DFT results

[PBEsol0] Cu2NaKRb2Sb2 (Pm): calculated band gap = 2.13 eV
[PBEsol+DMFT] MnNdOTe2 (C2/m) (remark: 4f levels left out): calculated band gap = 0.00 eV